{"formula": "TiCuAl", "sg": "I4mm", "case": "Zn substituting for Cu, 1 in 9", "xc": "r2SCAN+rVV10", "substitution energy [eV]": 0.08}
{"formula": "niobium diarsenide(110) surface", "sg": "C2/m", "case": "film thickness 9.3 Å", "xc": "r²SCAN", "surface formation energy [J/m²]": 1.38}
{"formula": "Pd4 W1(101̄1) surface", "sg": "R3̄m", "case": "film thickness 7.1 Å", "xc": "WC", "remark": "doubtful: it includes the strain energy of another functional's geometry", "surface formation energy [J/m²]": 2.27}
{"formula": "Bi1 Ge1 Te3", "sg": "P2₁/m", "xc": "optB86b-vdW", "D(E) averaged from about 0.4 eV below to about 0.4 eV above EF [states/eV per atom]": 0.532}
{"formula": "TiCoAl", "sg": "Cmcm", "case": "(001) surface, 6.0 Å film", "xc": "HSE06", "calculated energy gap [eV]": 0.00}
{"formula": "Ag1 Br3 Rb1", "sg": "I4/m", "xc": "HSE06", "D(E) averaged from about 0.4 eV below to about 0.4 eV above EF [states/eV per atom]": 0.191}
{"formula": "Au1 S2 Sb2", "sg": "P1̄", "case": "substitutional cadmium on the gold site (CdAu), substituted fraction x = 1/6", "xc": "LDA", "D(E) averaged from about 0.4 eV below to about 0.4 eV above EF [states/eV per atom]": 0.264}
{"formula": "strontium zirconate", "sg": "Imma", "experiment": "SrZrO3 (perovskite, Pnma): static permittivity = 30 (ceramic)", "xc": "PBEsol", "ε(0)": 43.3}